Al5P4As (space group I-4m2, #119), pressure: 2 GPa; r2SCAN meta-GGA; calculated energy band gap 1.79 eV
In4S2Te3Se (space group P1, #1), +1% isotropic strain within the (010) plane; DFT (PBEsol); calculated energy band gap 0.86 eV